According to harmonic transition-state theory on r2SCAN+rVV10//rev-vdW-DF2, the reaction SiH3N(CH3)2* → N(CH3)2* + SiH3* on Si-terminated tetragonal MoSi2(112) precovered with 12.1 O per nm² (lateral cell area: 1.24 nm²) (remark: the same calculation in rev-vdW-DF2 missed its lab check on clean surfaces' barriers; the layer has a lower arrangement that the search missed; the surface itself rearranges; may include a further rebuilding of the surface; any barrier to entering the layer is left out; may be too fast, as any rise to the separated fragments isn't counted) has a log10(reaction probability per collision from the gas) at 300 °C, site blocking by the layer ignored of -5.6.
According to scalar-relativistic r2SCAN, the isolated neutral Na–Lu diatomic system (spin-polarized (unrestricted), lowest state found) has a number of unpaired electrons (nα − nβ) at r = 2 Å of 2, a number of unpaired electrons (nα − nβ) at r = 2.2 Å of 2, a number of unpaired electrons (nα − nβ) at r = 2.4 Å of 2, a number of unpaired electrons (nα − nβ) at r = 2.6 Å of 2, a number of unpaired electrons (nα − nβ) at r = 2.8 Å of 2 and a number of unpaired electrons (nα − nβ) at r = 3 Å of 2.
At the r²SCAN level, interstitial Cl in wurtzite BeO (P63mc) (remark: the spin is unsure; a lower state may be missing) shows an unpaired electron number in the q = +2 state of 1 and a Cl local moment for q = +2 (PAW sphere) of 0.24 Bohr magnetons.
According to r²SCAN, Ca-Hf co-doped wurtzite AlN with 16.7% Ca and 16.7% Hf on the cation sites ((0001)-oriented film at -3% biaxial strain, single Al32Ca8Hf8N48 special quasirandom structure) (remark: the same calculation in r2SCAN+rVV10 missed its lab check) has a high-frequency dielectric constant perpendicular to the c axis of 4.94 and an extraordinary component of the high-frequency dielectric tensor, E ∥ c of 5.10.
According to optB88-vdW//r2SCAN+rVV10, the reaction Ru(PhEt)(Et-chd) → Ru(PhEt)* + Et-chd* (Ru(PhEt)(Et-chd) = (1-ethyl-1,4-cyclohexadiene)(ethylbenzene)ruthenium) at a full inhibitor layer of trimethoxy(propyl)silane (bound by Si(nPr)(OMe)3 → SiC5H13O2* + CH3O*; 1.7 per nm²), less one molecule per cell, on clean TiN(100) (slab cell with a surface area of 1.78 nm²) (remark: not checked against measurements; from a constrained structure, not a true saddle; the top may be a constrained point on the way into the layer) has a transition-state energy referenced to the reactants at infinite separation of -0.16 eV and a transition-state destabilization by the inhibitor (positive if raised), inhibited minus uninhibited surface at their respective best sites of -0.14 eV.
At the harmonic transition-state theory on r2SCAN+rVV10//rev-vdW-DF2 level, chain-C6(ad) → CCCC(ad) + C2(ad) on the Si termination of NiSi2(111) (chain-C6: a chain of bare carbon atoms) (remark: the same calculation in rev-vdW-DF2 missed its lab check on barriers; the surface itself rearranges) shows a log10 of the rate constant of the forward reaction in s⁻¹ at 200 °C of -4.7, a log10 of the rate constant of the forward reaction in s⁻¹ at 300 °C of -1.4, a log10 of the rate constant of the forward reaction in s⁻¹ at 400 °C of 1.0 and a 300 °C reverse rate constant per site at unit coverages, log10(k/s⁻¹) of 6.1.
According to r2SCAN+rVV10, Na single atom + 2 V_S2 (adjacent columns) in free-standing 1H-WS2 monolayer (transition state for permeation through the layer) has a magnitude of z relative to the sheet midplane of 0.00 angstrom, a Na Bader charge of 0.76 e, a local magnetic moment on the Na atom from Hirshfeld partitioning of 0.04 Bohr magnetons, a total spin magnetic moment of 1 Bohr magnetons, a shortest Na–W interatomic distance of 2.36 angstrom and a shortest Na–S interatomic distance of 2.71 angstrom.
According to HISS, the Cl_O defect in melt-quenched amorphous InGaZnO4 (quench rate: 3 K/ps) (O site coordinated by one Ga (1.88 Å), two Zn (2.02, 2.10 Å) and one In (2.29 Å) in the pristine host) (remark: a learned potential made the glass; not checked against measurements; one site in one model; includes a lasting rearrangement of the glass) has an energy of reaction of ½Cl2 with the oxygen vacancy of charge 0 to give a filled site of charge +1 (Fermi level at the bottom of the conduction band, negative if energetically favourable) of -2.23 eV and an energy of reaction of ½Cl2 with the oxygen vacancy of charge +2 to give a filled site of charge +1 (Fermi level at the bottom of the conduction band, negative if energetically favourable) of -2.43 eV.